* BaCN2 (space group R-3c): r²SCAN net spin moment 0.00 μ_B/atom
* Th5Si6 (space group Cmmm): GGA-PBEsol net spin moment 0.00 μ_B/atom
* CuZnW2O8 (space group P-1): r2SCAN+U (remark: the magnetic order is undecided) net spin moment 0.08 μ_B/atom
* ZnAlPSe (space group R3m): r²SCAN net spin moment 0.00 μ_B/atom
* Tl4V2O7 (space group P-3m1): r²SCAN net spin moment 0.00 μ_B/atom
* NaInTe2 (space group I4/mcm): r2SCAN+rVV10 net spin moment 0.00 μ_B/atom
* Mn5O8 (space group C2/m): PBE0 net spin moment 0.00 μ_B/atom
* Ir4ZnAl3 (space group Pmmm): r²SCAN net spin moment 0.00 μ_B/atom
* Li6Sn2O7 (space group P-1): r²SCAN net spin moment 0.00 μ_B/atom
* ordered MgSn0.5Ge0.5N2 (space group I-42m): r²SCAN net spin moment 0.00 μ_B/atom
* ScCoSi (space group Pnma): r²SCAN net spin moment 0.00 μ_B/atom
* Ba2SrPd (space group Immm): r²SCAN net spin moment 0.00 μ_B/atom